Simulation summary

## ordered MoS1.5Se0.5 (P3m1), -1% axial strain in the [0001] direction
PBE+D2 results
electron effective mass m*: 0.56 m_0

## ordered In0.5Al1.5O3 (Cm), -2.25% (100) biaxial strain, out-of-plane dimension fixed
PBEsol results
electron effective mass m*: 0.35 m_0